| Formula | Space group | Case | Method | Remark | Result |
|---|---|---|---|---|---|
| zinc-blende GaAs | F-43m | O on As's site next to Se on As's site, charge +1, spin 1/2, about Cs symmetry, nucleus: Ga with 2 As at 2.46 Å and 1 Se at 2.58 Å, with the most spin | r2SCAN on HSE06 geometries | this charge is never the stable one | Voronoi spin population of the atom 0.404 electrons |
| β-Ga2O3 | C2/m | Ir on Ga's site, charge +1, spin 1/2, on the Ga site with 6 O at a mean 2.00 Å, about Cs symmetry, nucleus: Ga with 4 O at 1.82 to 1.88 Å, 3.37 Å from the atom with the most spin, mean of 2 alike | DD-PBE0 on HSE06 geometries | - | Voronoi spin population of the atom 0.000 electrons |
| zinc-blende indium phosphide | - | iron replacing indium, charge -1, spin 2, about D2d symmetry, nucleus: Fe with 4 P at 2.43 Å, part of the defect and with the most spin | PBEsol on HSE06 geometries | a mean over unlike nuclei or directions; another electronic state than HSE06's | Voronoi spin population of the atom 3.303 electrons |
| tetragonal hafnium silicate | I4_1/amd | silicon-on-hafnium antisite complexed with a vacant oxygen site, charge +1, spin 1/2, about Cs symmetry, nucleus: Si with 5 O at 1.69 to 1.98 Å and 1 Si at 2.54 Å, part of the defect, 4.28 Å from the atom with the most spin | DD-PBE0 on HSE06 geometries | this charge is never the stable one | Voronoi spin population of the atom 0.008 electrons |
| diamond cubic silicon | - | substitutional platinum complexed with substitutional selenium, charge +1, spin 1/2, about C1 symmetry, nucleus: Si with 4 Si at 2.35 to 2.36 Å, 5.97 Å from the atom with the most spin | r2SCAN on HSE06 geometries | sensitive to the k-mesh | Voronoi spin population of the atom 0.029 electrons |
| 4H-silicon carbide | - | boron replacing silicon complexed with chlorine replacing carbon, 4H polytype, charge -1, spin 1/2, on the hexagonal site of C and the quasi-cubic site of Si, about C1 symmetry, nucleus: C with 4 Si at 1.83 to 1.89 Å, 1.83 Å from the atom with the most spin | r2SCAN on HSE06 geometries | - | Voronoi spin population of the atom 0.031 electrons |
| ordered Hf0.5Zr0.5O2 | Pc | tungsten replacing hafnium complexed with a vacant oxygen site, polar orthorhombic phase, Hf and Zr in alternate (001) planes, charge -1, spin 1/2, on the O site with 1 Hf and 2 Zr at a mean 2.11 Å, about C1 symmetry, nucleus: Hf with 7 O at 2.04 to 2.25 Å, 3.43 Å from the atom with the most spin | HSE | this charge is never the stable one; the ground state is unsure | Voronoi spin population of the atom 0.003 electrons; d-projected spin magnetization within the atom's PAW sphere 0.001 electrons |
| o-hafnium oxide | Pca2_1 | silicon replacing hafnium complexed with tantalum replacing hafnium, charge -2, spin 1/2, about C1 symmetry, nucleus: Ta with 7 O at 1.99 to 2.34 Å, part of the defect and with the most spin | DD-PBE0 on HSE06 geometries | the electron may be partly the host's own | Voronoi spin population of the atom 0.708 electrons |
| wurtzite aluminum nitride | P6_3mc | carbon replacing nitrogen complexed with silicon replacing aluminum, charge +1, spin 1/2, about Cs symmetry, nucleus: Si with 3 N at 1.78 Å and 1 C at 1.82 Å, part of the defect, 1.82 Å from the atom with the most spin | r2SCAN on HSE06 geometries | - | Voronoi spin population of the atom 0.002 electrons |
| cubic boron nitride | F-43m | manganese replacing boron, charge +1, spin 1/2, about D2d symmetry, nucleus: Mn with 4 N at 1.75 Å, part of the defect and with the most spin | DD-PBE0 on HSE06 geometries | - | Voronoi spin population of the atom 1.031 electrons |
| wurtzite gallium nitride | - | calcium replacing gallium, charge +1, spin 1, about Cs symmetry, nucleus: Ca with 4 N at 2.19 to 2.26 Å, part of the defect, 2.26 Å from the atom with the most spin | r2SCAN on HSE06 geometries | - | Voronoi spin population of the atom 0.069 electrons |
| α-alumina | R-3c | chlorine replacing oxygen complexed with zirconium replacing aluminum, charge 0, spin 1, about C1 symmetry, nucleus: Zr with 5 O at 2.11 to 2.31 Å and 1 Cl at 2.35 Å, part of the defect and with the most spin | r2SCAN on HSE06 geometries | the ground state is unsure | Voronoi spin population of the atom 1.266 electrons |
| beta-silicon nitride | P6_3/m | boron replacing silicon complexed with hafnium replacing silicon, charge 0, spin 1/2, about Cs symmetry, nucleus: Si with 4 N at 1.69 to 1.76 Å, 1.76 Å from the atom with the most spin | r2SCAN on HSE06 geometries | - | Voronoi spin population of the atom 0.004 electrons |
| cubic yttrium oxide | - | antimony replacing yttrium, charge +1, spin 1/2, on the Y site with 6 O at a mean 2.28 Å, about C3 symmetry, nucleus: Y with 6 O at 2.24 to 2.32 Å, 4.02 Å from the atom with the most spin, mean of 3 alike | r2SCAN on HSE06 geometries | this charge is never the stable one | Voronoi spin population of the atom 0.004 electrons |
| monoclinic zirconia | - | vanadium replacing zirconium, charge -1, spin 1, about C1 symmetry, nucleus: V with 7 O at 2.02 to 2.33 Å, part of the defect and with the most spin | DD-PBE0 on HSE06 geometries | - | Voronoi spin population of the atom 1.885 electrons |
| monoclinic IGZO | P2/m | tungsten replacing indium complexed with a vacant zinc site, Ga and Zn ordered in rows, charge 0, spin 1/2, on the In site with 6 O at a mean 2.19 Å, about C1 symmetry, nucleus: W with 7 O at 1.87 to 2.60 Å, part of the defect and with the most spin | r2SCAN on HSE06 geometries | sensitive to the k-mesh | Voronoi spin population of the atom 0.730 electrons |